Computed values

Sn substituting for Nb in anti-NiAs-type niobium mononitride (1 in every 18 substituted) was studied in HSE06, where its near-Fermi-level density of states (DOS, window half-width ≈ 0.4 eV) equals 0.180 states/eV per atom.
Within r2SCAN, a neutral Zn vacancy (next to 4 Au, 4 Ca and 3 Zn) in triclinic Ca3Au4Zn7 (P-1) (28-atom supercell) is found to have a near-Fermi-level density of states (DOS, window half-width ≈ 0.4 eV) of 0.390 states/eV per atom.
Within MS-B86bl, Re substituting for Mg in magnesiocoulsonite (MgV2O4) (1 in every 4 substituted) (remark: not the ground state) is found to have a near-Fermi-level density of states (DOS, window half-width ≈ 0.4 eV) of 0.379 states/eV per atom, a spin polarization around the Fermi energy of 92.12 %, a net spin magnetic moment per cell of 17 μ_B and a highest spin moment of any atom of 2.085 μ_B.
A neutral native Sn interstitial in tetragonal Mg4GaSn3 (P4/mmm) (32-atom supercell) was studied in r2SCAN (remark: doubtful), where its near-Fermi-level density of states (DOS, window half-width ≈ 0.4 eV) equals 0.406 states/eV per atom.
Within rev-vdW-DF2, a neutral Pt vacancy in cubic MgTiPtPd (F-43m) (32-atom supercell) is found to have a near-Fermi-level density of states (DOS, window half-width ≈ 0.4 eV) of 0.784 states/eV per atom.
Within OFR2, a neutral Rh vacancy in orthorhombic RhNiCu2Al4 (Amm2) (32-atom supercell) is found to have a near-Fermi-level density of states (DOS, window half-width ≈ 0.4 eV) of 0.295 states/eV per atom.
Within r²SCAN+D3(BJ), a neutral Ti vacancy (site 2 of 3) in tetragonal TiCu2Al (P4mm) (48-atom supercell) is found to have a near-Fermi-level density of states (DOS, window half-width ≈ 0.4 eV) of 0.551 states/eV per atom.
Within r²SCAN+rVV10, hexagonal Ta3Nb2N5 (P-6m2) is found to have a near-Fermi-level density of states (DOS, window half-width ≈ 0.4 eV) of 0.079 states/eV per atom.
Within vdW-DF3-opt1, a neutral Si vacancy (site 3 of 3) in orthorhombic Si4GeSn3 (Pmm2) (32-atom supercell) is found to have a near-Fermi-level density of states (DOS, window half-width ≈ 0.4 eV) of 0.263 states/eV per atom.
Neutral antisite Ge on the Si sublattice (site 2 of 2) in monoclinic SnGe3Si (Cm) (30-atom supercell) was studied in AM05, where its near-Fermi-level density of states (DOS, window half-width ≈ 0.4 eV) equals 0.068 states/eV per atom.
Ga substituting for Al in rhombohedral Ti3Mo3PtAl (R3) (1 in every 4 substituted) was studied in HISS, where its near-Fermi-level density of states (DOS, window half-width ≈ 0.4 eV) equals 0.581 states/eV per atom.
Within r²SCAN+SOC, Cd substituting for Ta in cubic TaCr2 (Fd-3m) (1 in every 8 substituted) is found to have a near-Fermi-level density of states (DOS, window half-width ≈ 0.4 eV) of 0.754 states/eV per atom.
Within PBEsol, neutral antisite Pd on the Rh sublattice in orthorhombic Y5Rh2Pd (Fmmm) (32-atom supercell) (remark: doubtful: it relaxed to a cell whose proportions differ from the given one's by over 8%) is found to have a near-Fermi-level density of states (DOS, window half-width ≈ 0.4 eV) of 0.883 states/eV per atom.
monoclinic LaRhSi2 (P21/m) was studied in GAM, where its near-Fermi-level density of states (DOS, window half-width ≈ 0.4 eV) equals 0.646 states/eV per atom.
Within SG4, a neutral vanadium vacancy in monoclinic Ti2VC2 (C2/m) (30-atom supercell) (remark: doubtful: the average over energy may be far from the value at the Fermi level itself, and can even change the other way) is found to have a near-Fermi-level density of states (DOS, window half-width ≈ 0.4 eV) of 0.566 states/eV per atom.
Ag4Al7 (P1) was studied in PBEsol, where its near-Fermi-level density of states (DOS, window half-width ≈ 0.4 eV) equals 0.308 states/eV per atom.